NaGdGe₂₈Te₆Se₂₄ in P1
functional: DFT-r2SCAN
bulk modulus K: 24 GPa

Ti₈Ta₄Sn₅C₈ in P-6m2
functional: DFT-r2SCAN
net magnetization: 0.0 μB per atom

Cu₂MgTiO₄ in C2/m
functional: DFT-r2SCAN
mass density: 4.83 g/cm^3
E_hull (compound itself excluded from the hull): 26 meV atom⁻¹
cohesive energy (E_coh): 5.39 eV/atom

BiAlSn₆O₁₆ in C2/m
functional: DFT-r2SCAN
net magnetization: 0.0 μB per atom

KHf₂N₃ in P6₃/mmc
functional: DFT-r2SCAN
modulus of elasticity in shear: 86 GPa
modulus of elasticity: 216 GPa

NaSnP in R-3m, (10-11) slab
functional: r2SCAN+rVV10
surface formation energy: 0.3 J m-2

Rb₃SeS₄ in C2
functional: r2SCAN+rVV10
mean atomic volume: 30 Å³ per atom

Y₂MgPo₄ in Pnma
functional: r2SCAN+rVV10
bulk modulus K: 38 GPa